First-principles data

Task: estimate the HISS result for substitutional B at the Si site near the interface between SiO2 and the polar faces of 4H-SiC (within the 4H-SiC layer, 1.5 Å from its C-polar (000-1) face adjoining SiO2 at interface 2, site bonded to 4 C) (remark: one site in one model; the same calculation in HSE06 missed its lab check).
Answer: transition level above valence band of 4H-SiC (+1/0) 0.85 eV and transition level above valence band of 4H-SiC (0/-1) 1.36 eV